Calculated properties

harmonic transition-state theory on optB88-vdW//rev-vdW-DF2 predicts that the reaction Al(CH3CH(CH2)CH3)2(Me-amd)* → Al(CH3CH(CH2)CH3)2* + Me-amd* on Al/Cu-terminated η2-CuAl(001) (axes b < c < a) (Me-amd: N,N'-dimethylacetamidinate) (remark: the same calculation in rev-vdW-DF2 missed its lab check on barriers; no saddle, as the path falls straight to the products) has a log10 of the backward rate constant in site⁻¹ s⁻¹ at 300 °C and unit coverages of 9.7 and a common logarithm of the reaction probability per molecule striking the surface from the gas at 300 °C of 0.0.

harmonic transition-state theory on optB88-vdW//rev-vdW-DF2 predicts that the reaction Si2H6* → SiH3SiH2* + H* on Ni/Si-terminated NiSi(111) precovered with 6.9 Cl per nm² (1.16 nm² cell) (remark: the same calculation in rev-vdW-DF2 missed its lab check on clean surfaces' barriers; the layer rearranges into a higher form than its reference, and a lower one may exist; the surface itself rearranges) has a log10 of the backward rate constant in site⁻¹ s⁻¹ at 300 °C and unit coverages of 7.4.

harmonic transition-state theory on optB88-vdW//rev-vdW-DF2 gives the reaction Zr(MeCp)2* → Zr(cyclo[C(CH3)CHCCHCH])(MeCp)* + H* on Al-terminated D023-ZrAl3(110) (remark: the same calculation in rev-vdW-DF2 missed its lab check on barriers; an adsorbate's ring lies on the surface, and has nearly left its metal; the barrier may be too low, as DFT didn't follow the whole path) a log10 of the backward rate constant in site⁻¹ s⁻¹ at 300 °C and unit coverages of 3.4.

harmonic transition-state theory on RPBE//rev-vdW-DF2 predicts that the formation of Ti(CH3)Cl* and an adsorbed chlorine atom from Ti(CH3)Cl2* on silicon-terminated C49-type TiSi2(021) (Miller indices for a < c < b) (remark: the saddle has no imaginary mode on a rigid slab; the barrier may be far too high, as the path may not begin at the reactant's lowest pose; the saddle is mainly another motion than the bond's breaking) has a log10 of the backward rate constant in site⁻¹ s⁻¹ at 300 °C and unit coverages of 3.4.

harmonic transition-state theory on r²SCAN+rVV10//rev-vdW-DF2 predicts that BH3* + Cl* → BH2* + HCl* on Ir(111) predosed to 7.8 Cl per nm² (1.03 nm² surface supercell) (remark: the same calculation in rev-vdW-DF2 missed its lab check on clean surfaces' barriers; the layer rearranges into a higher form than its reference, and a lower one may exist; an adsorbed state may be short-lived; the search may have missed a lower arrangement of the layer; further bonds break past the saddle) has a log10 of the backward rate constant in site⁻¹ s⁻¹ at 300 °C and unit coverages of 4.8.

harmonic transition-state theory on r²SCAN+rVV10//rev-vdW-DF2 predicts that the reaction Ru(Me-amd)2(CO)2* → Ru(CH3NC(CH3)NCH2)(Me-amd)(CO)2* + H* on Ru(0001) precovered with 12.6 Si per nm² (1.59 nm² cell, Me-amd: N,N'-dimethylacetamidinate) (remark: the same calculation in rev-vdW-DF2 missed its lab check on clean surfaces' barriers; the surface itself rearranges; the layer rearranges into a higher form than its reference, and a lower one may exist; an adsorbed state may be short-lived; the layer has a lower arrangement that the search missed; the search may have missed a lower arrangement of the layer) has a log10 of the backward rate constant in site⁻¹ s⁻¹ at 300 °C and unit coverages of -14.6.

harmonic transition-state theory on RPBE//rev-vdW-DF2 gives the elementary step COH* → OH* + C* on the Al/Cu-terminated (101) surface of θ-CuAl2 (remark: the surface itself rearranges; a lower minimum than the products' lies just after the saddle) a log10 of the backward rate constant in site⁻¹ s⁻¹ at 300 °C and unit coverages of -3.2.

harmonic transition-state theory on optB88-vdW//rev-vdW-DF2 predicts that the reaction SiHCl3* → SiHCl2* + Cl* on Si-terminated tetragonal MoSi2(112) precovered with 1.8 C6H6 per nm² (1.65 nm² cell) (remark: the same calculation in rev-vdW-DF2 missed its lab check on clean surfaces' barriers; an adsorbed state may be short-lived; a lower path may have been missed; the saddle is mainly another motion than the bond's breaking) has a log10 of the backward rate constant in site⁻¹ s⁻¹ at 300 °C and unit coverages of 0.4.

harmonic transition-state theory on RPBE//rev-vdW-DF2 gives dissociation of surface-bound cyclo[CH(CH2CH3)CH2CH2CH2CH2] into cyclo[C(CH2CH3)CH2CH2CH2CH2]* and H* on Ni2Al3(10-11) terminated by Al a log10 of the backward rate constant in site⁻¹ s⁻¹ at 300 °C and unit coverages of -2.7 and a common logarithm of the reaction probability per molecule striking the surface from the gas at 300 °C of -21.6.

harmonic transition-state theory on RPBE//rev-vdW-DF2 gives the reaction Zr(N(CH3)2)3(Cp)* → Zr(N(CH3)2)3* + (Cp)* on Si-terminated ZrSi2(021) (axes c < a < b) (remark: the path may rise further; only an estimate, as no saddle converged) a log10 of the backward rate constant in site⁻¹ s⁻¹ at 300 °C and unit coverages of 6.0 and a common logarithm of the reaction probability per molecule striking the surface from the gas at 300 °C of -19.1.

harmonic transition-state theory on RPBE//rev-vdW-DF2 predicts that the elementary step SiH4* → SiH3* + H* on NbSi2(10-12) (Si termination) with CH3O pre-adsorbed at 7.8 per nm² (1.53 nm² surface supercell) (remark: the surface itself rearranges; the layer rearranges into a higher form than its reference, and a lower one may exist; no saddle was found on the path) has a log10 of the backward rate constant in site⁻¹ s⁻¹ at 300 °C and unit coverages of 9.4 and a base-10 logarithm of the reaction probability per incident gas molecule at 300 °C, if not blocked by the layer of -15.4.

harmonic transition-state theory on RPBE//rev-vdW-DF2 predicts that breakdown of CCCCC already adsorbed on Al/Co-terminated CoAl(110) into CCCC* and adsorbed C has a log10 of the backward rate constant in site⁻¹ s⁻¹ at 300 °C and unit coverages of -1.8.